r2SCAN with HSE06 band edges gives substitutional chromium on the gallium site (Cr_{Ga}) in CuPt-type GaInP2 a 300 K emission peak width (FWHM) for capture of a VBM hole by the -1 charge state of 0.19 eV. r2SCAN+rVV10 with HSE06 band edges predicts that a vacant barium site (Va_{Ba}) in Ba4SeS3 in Cmmm (Wyckoff 4j, x = 0, y = 0.25, z = 0.5) (remark: further charges may be stable) has a FWHM at room temperature of the luminescence from electron capture by a centre of charge -1 of 0.36 eV. r2SCAN+rVV10 with HSE06 band edges predicts that antisite barium on the tellurium sublattice (Ba_{Te}) in BaTeS3 in Pnma (remark: further charges may be stable) has a ZPL energy for hole capture by the +1 charge state of 1.36 eV, a Franck-Condon shift dFC for capture of a hole by a center of charge +1 of 0.99 eV, a mean phonon energy ħω for hole capture at q = +1 of 16 meV, a lower limit of the Huang-Rhys parameter for hole capture at q = +1 of 60.9 and a classical barrier for nonradiative hole capture in charge state +1 of 0.03 eV. r2SCAN gives the (010) surface of MgNb2O4 in Pbcm (ending in half a plane of Mg over 2 O, from the bulk band edges) an electron affinity of 1.41 eV. r2SCAN predicts that the (111) face of pyrite-type OsS2 (terminated by 3 S, with S beneath) has a specific surface energy of 1.82 J m⁻². r2SCAN predicts that the (10-10) face of NiFeP in P-62m (Fe-terminated, with P beneath) has a workfunction of 4.58 eV. r2SCAN with HSE06 band edges predicts that a vacant oxygen site (Va_{O}) in Y4GeO8 in Pnma (4c position, (x, y, z) = (0.12, 0.25, 0.78)) (remark: further charges may be stable) has an E(2+/+) - E_VBM of 3.18 eV, an E_CBM - E(2+/+) of 1.82 eV, an E(+/0) - E_VBM of 4.02 eV and an E_CBM - E(+/0) of 0.98 eV. r2SCAN+U gives the (100) face of NaFe(SO4)F·2H2O in P2_1/m (terminated by 2 H, with Na beneath, from the bulk band edges) an electron affinity of 1.62 eV.